Ba2InO (Cmcm)
functional: hybrid DFT (HSE06)
computed band gap: 0.00 eV

CdMn2Br6 (P-31m)
functional: hybrid DFT (HSE06)
computed band gap: 4.05 eV

CeAcUS6 (P-31c)
functional: r2SCAN+rVV10
computed band gap: 0.75 eV

Ca$_2$LaNbO$_6$ (R3)
functional: hybrid DFT (HSE06)
computed band gap: 5.33 eV

Li$_2$MnPoO$_6$ (Pnn2)
functional: hybrid DFT (HSE06)
computed band gap: 2.75 eV

LaNiCN (P4/nmm)
functional: DFT (r2SCAN)
computed band gap: 0.00 eV

CrV$_2$S$_4$ (C2/m)
functional: GW (G₀W₀@HSE06)
computed band gap: 0.99 eV

CmV(PO$_4$)$_2$ (C2)
functional: r2SCAN+U
computed band gap: 1.77 eV

CuNb2S6 (C2/m)
functional: r2SCAN+rVV10
computed band gap: 0.00 eV

Ba2AuAl3 (Fmmm)
functional: DFT (r2SCAN)
computed band gap: 0.00 eV

Ba3PuRe2N8 (P-3m1)
functional: DFT (r2SCAN)
computed band gap: 0.88 eV

Rb$_4$H$_3$Cl (Cmmm)
functional: hybrid DFT (HSE06)
computed band gap: 4.24 eV

Y2ScTe4 (C2/m)
functional: r2SCAN+rVV10
computed band gap: 0.00 eV

(NH4)2Mg3(SO4)3(OH)2·2H2O (Cmc21)
functional: hybrid DFT (HSE06)
computed band gap: 7.23 eV

AgF$_3$ (Im-3)
functional: hybrid DFT (HSE06)
computed band gap: 2.01 eV

Ti$_7$Bi$_2$ (P-62m)
functional: DFT (r2SCAN)
computed band gap: 0.00 eV

SrZn2Bi2 (Fmmm)
functional: hybrid DFT (HSE06)
computed band gap: 0.00 eV

η-W$_3$Fe$_3$C
functional: DFT (r2SCAN)
computed band gap: 0.00 eV

BaFeCd$_2$H$_8$ (P-3m1)
functional: hybrid DFT (HSE06)
computed band gap: 3.09 eV

CaInF5 (C2/c)
functional: hybrid DFT (HSE06)
computed band gap: 7.37 eV

MnNiRhAl (F-43m)
functional: DFT (r2SCAN)
computed band gap: 0.00 eV

K$_2$AgZnCl$_5$ (Cmc2$_1$)
functional: hybrid DFT (HSE06)
computed band gap: 3.99 eV

C28H26Si2 (P-1)
functional: hybrid DFT (HSE06)
computed band gap: 1.45 eV

SrYF$_5$ (C2/c)
functional: hybrid DFT (HSE06)
computed band gap: 9.49 eV